Computed values

rev-vdW-DF2 run on the reaction Al(acac)I2* → Al(acac)I* + I* on Al/Ni-terminated NiAl(110), acac: acetylacetonate finished: Al-I separation at the saddle point for the dissociating bond = 2.68 Å, modulus of the imaginary harmonic frequency of the transition structure on a rigid slab = 35 cm^-1, q_ads(TS), net Bader charge = -1.39 e, ZPE correction to the forward barrier = -0.01 eV
rev-vdW-DF2 run on Al(CH3CH(CH3)O)I* → Al(CH3CH(CH3)O)* + I* on the Al-terminated γ-TiAl(110) surface finished: Al-I separation at the saddle point for the dissociating bond = 3.64 Å, modulus of the imaginary harmonic frequency of the transition structure on a rigid slab = 20 cm^-1, q_ads(TS), net Bader charge = -1.33 e, ZPE correction to the forward barrier = -0.01 eV